Simulation summary

La2GaAlO6 (P4/mmm) by PET-OMat-S (machine-learned potential) (remark: without LO-TO splitting) => highest phonon wavenumber at q = 0 (without LO–TO splitting) 665 cm⁻¹